scheelite-type BaWO₄ (space group I4₁/a), Hf replacing W, site fraction 1/4 by HSE → computed widest gap near the Fermi level 3.784 eV, computed gap between filled and empty levels 1.538 eV, net spin moment of the cell 2 μB, largest spin moment on one atom 0.668 μB